Simulation summary

| Compound | System | Theory | Remark | Result |
|---|---|---|---|---|
| hydroxyl-terminated hexagonal La2O3(0001) with a surface OH density of 10.0 nm⁻² | Cl atom (bonded to 2 La of the surface; accepting 2 H bonds from O) of reacted HCl (split into Cl (on La) and H (on O)), at a coverage of 0.83/nm² | r2SCAN ΔSCF on r2SCAN+rVV10 geometries | its lab check passed, but had no case like this; one of several forms of this termination; the surface is metastable, as it has a lower form; other products may be lower; a little less sure, as it converged slowly | E_B(Cl 2p3/2) (adsorbate-free surface E_vac = 0, calibrated to one experimental line) 201.71 eV |
| rutile TiO2 with 1 Zn substituting for Ti and 1 Zn interstitial per 8 formula units | lowest-energy arrangement identified, zero stress, space group P1, ideal rutile cell setting with a ≤ b | r2SCAN+rVV10 | this method missed its lab check; functionals give different forms of the rutile cell; functionals disagree on whether it's polar; the cell is polar, so this may be a frozen ferroelectric's response; undoped rutile TiO2 comes out much too soft | a-axis soft-mode frequency 29 cm-1; soft-mode frequency (E ∥ b) 29 cm-1; polar soft-mode frequency ω_SM along c 29 cm-1; a-axis soft-mode contribution normalized to the a-axis ionic dielectric constant 0.25; soft-mode fraction of the ionic dielectric constant along b 0.10; relative contribution of the soft mode to the lattice dielectric constant along c 0.25 |